Calculated properties

Calculations on CeNi₂In [Fm3̄m, cubic] (same cell size and shape as CeAu₂In) with optPBE-vdW yield a near-Fermi-level density of states (DOS, window half-width ≈ 0.2 eV) of 2.341 states/eV per atom, a mean magnitude of the group velocity on the Fermi surface of 1.582 10⁵ m/s and a largest atomic spin magnetic moment of 0.000 Bohr magnetons.